Within r2SCAN, V2Cr3Si3 in Ibam is found to have a formation energy from the elements of -0.37 eV/atom.
Within r2SCAN, ZrGeAs in Pnma is found to have a formation energy from the elements of -0.77 eV/atom.
Within r2SCAN+rVV10, C10H6F3N in P212121 is found to have a formation energy from the elements of -0.34 eV/atom.
Within r2SCAN+rVV10, Rb2PtTeSe in Imm2 is found to have a formation energy from the elements of -0.98 eV/atom.
Na2Mg(PO4)F in Pbcn was studied in r2SCAN, where its formation energy from the elements equals -2.79 eV/atom.
Within r2SCAN, Sr3Rh7Ga2 in R-3m is found to have a formation energy from the elements of -0.50 eV/atom.
Sr2NF in R3m was studied in r2SCAN, where its formation energy from the elements equals -2.01 eV/atom.
Within r2SCAN+rVV10, Cs2NaVS4 in P2_1/m is found to have a formation energy from the elements of -1.40 eV/atom.
RbCu2(CN)3·H2O in P2_1/c was studied in r2SCAN+rVV10, where its formation energy from the elements equals -0.27 eV/atom.
Within r2SCAN+rVV10, Ba3In2I8 in C2/m is found to have a formation energy from the elements of -1.49 eV/atom.
Within r2SCAN+U, CoTa3(PO4)6 in P1 is found to have a formation energy from the elements of -2.65 eV/atom.
Within r2SCAN, Ni7Sn3 in C2/m is found to have a formation energy from the elements of -0.08 eV/atom.
Y5Pd2Sn in I4/mcm was studied in r2SCAN, where its formation energy from the elements equals -0.74 eV/atom.
Within r2SCAN, Ba3AlSn2 in Pnma is found to have a formation energy from the elements of -0.65 eV/atom.
Ba4La2Cu6O13 in Fmmm was studied in r2SCAN, where its formation energy from the elements equals -2.06 eV/atom.
Ta3Mo5 in R-3m was studied in r2SCAN, where its formation energy from the elements equals -0.17 eV/atom.
Within r2SCAN+rVV10, K2BeSe2 in Ibam is found to have a formation energy from the elements of -1.24 eV/atom.
TlInVBr6 in P-31c was studied in r2SCAN+U+rVV10, where its formation energy from the elements equals -1.04 eV/atom.
CuPd2O5 in C2/c was studied in r2SCAN, where its formation energy from the elements equals -0.46 eV/atom.
Within r2SCAN+rVV10, K2Se5 in C2/m is found to have a formation energy from the elements of -0.70 eV/atom.
YCu5 in F-43m was studied in r2SCAN, where its formation energy from the elements equals -0.17 eV/atom.
Within r2SCAN, Mg3Pd3AgZn2 in P-62m is found to have a formation energy from the elements of -0.42 eV/atom.
Within r2SCAN, MgNiIrSn in F-43m is found to have a formation energy from the elements of -0.28 eV/atom.
Ba3AgAs4 in Immm was studied in r2SCAN+rVV10, where its formation energy from the elements equals -0.97 eV/atom.
In experiments on CuZn2 (phase not stated), the formation enthalpy is -10.4 kcal/mol (298 K). Within r2SCAN, CuZn2 in C2/m is found to have a formation energy from the elements of -0.09 eV/atom.
TlPbO(AsO4) in C2/c was studied in r2SCAN, where its formation energy from the elements equals -1.24 eV/atom.
Na2ScInS4 in P2/m was studied in r2SCAN, where its formation energy from the elements equals -1.54 eV/atom.
Hf2S in P-3m1 was studied in r2SCAN, where its formation energy from the elements equals -1.14 eV/atom.
Within r2SCAN+rVV10, ordered BaSe0.5S0.5 in Pmmn is found to have a formation energy from the elements of -2.42 eV/atom.
C7H6BrNO in P2_12_12_1 was studied in r2SCAN+rVV10, where its formation energy from the elements equals -0.03 eV/atom.
Within r2SCAN, La3Ir in Pnma is found to have a formation energy from the elements of -0.54 eV/atom.
Cs3Y(BO3)2 in P-3m1 was studied in r2SCAN, where its formation energy from the elements equals -2.62 eV/atom.